PBEsol (partly with r2SCAN force constants) + T-matrix and Boltzmann transport run on β-Ga2O3, interstitial Zn (Zn_i), charge +2, no free-carrier scattering, 1e20 defects/cm³, 300 K, relaxation-time approximation (remark: the same calculation in r2SCAN missed its lab check on dopants that give free carriers; the defect's scattering is probably a little low) finished: phonon frequency (below which 50% of the heat is carried) = 1.8 THz, phonon mean free path (below which 50% of the heat is carried) = 72 nm
r2SCAN + T-matrix and Boltzmann transport run on InAs, La-on-In substitution (La_In), neutral, 1e20 defects/cm³, 300 K, relaxation-time approximation (remark: this method missed its lab check; the host's gap nearly or wholly closes in this functional) finished: phonon frequency (below which 50% of the heat is carried) = 1.3 THz, phonon mean free path (below which 50% of the heat is carried) = 110 nm
PBEsol (partly with r2SCAN force constants) + T-matrix and Boltzmann transport run on MgO (space group Fm-3m), interstitial Al, charge +1, no free-carrier scattering, 1e20 defects/cm³, 300 K, relaxation-time approximation (remark: the same calculation in r2SCAN missed its lab check on dopants that give free carriers; the defect's scattering is probably a little low) finished: phonon frequency (below which 50% of the heat is carried) = 5.3 THz, phonon mean free path (below which 50% of the heat is carried) = 18 nm
r2SCAN + T-matrix and Boltzmann transport run on GaAs, interstitial Cr (Cr_i), charge +1, 5 unpaired electrons, no free-carrier scattering, 1e20 defects/cm³, 300 K, relaxation-time approximation (remark: this method missed its lab check on dopants that give free carriers; the defect's scattering is probably a little low; leaves out scattering by the defect's spin or reorientation) finished: phonon frequency (below which 50% of the heat is carried) = 1.4 THz, phonon mean free path (below which 50% of the heat is carried) = 180 nm
PBEsol (partly with r2SCAN force constants) + T-matrix and Boltzmann transport run on 4H-SiC (space group P63mc), Ti on C's site, 4H polytype, hexagonal (h) C site, charge +1, 1 unpaired electron, Ti relaxed off the site, like an interstitial beside a vacancy, no free-carrier scattering, 1e20 defects/cm³, 300 K, relaxation-time approximation (remark: the same calculation in r2SCAN missed its lab check on dopants that give free carriers; the defect's scattering is probably a little low; leaves out scattering by the defect's spin or reorientation; from a small supercell, whose images affect the defect strongly) finished: phonon frequency (below which 50% of the heat is carried) = 2.3 THz, phonon mean free path (below which 50% of the heat is carried) = 1900 nm
r2SCAN + T-matrix and Boltzmann transport run on diamond cubic Si (space group Fd-3m), interstitial B, charge -1, no free-carrier scattering, 1e20 defects/cm³, 300 K, relaxation-time approximation (remark: this method missed its lab check on dopants that give free carriers; rough, as its electronic state depends on the k-points) finished: phonon frequency (below which 50% of the heat is carried) = 1.5 THz, phonon mean free path (below which 50% of the heat is carried) = 1700 nm